Simulation summary

DD-r2SCANH with spin-orbit coupling predicts that LuYO₂I₂ [Pmma] has an excess of the least direct gap over the band gap by DD-r2SCANH of 0.00 eV.